* α-cristobalite SiO2(101) with 4.9 single silanols per nm², gain peak (mostly the bend of CH bonded to two C and Hf) in the infrared difference spectrum (after less before, reacting groups only, field normal to the surface, 20 cm-1 line width) of the step O-H* + HfCp2Cl2 → O-Hf(C5H5)2Cl* + HCl, 1.6 nm² cell: r2SCAN+rVV10 (remark: such values missed their lab check in r2SCAN+rVV10; the product may have lower forms) band position (harmonic approximation) 1473 cm-1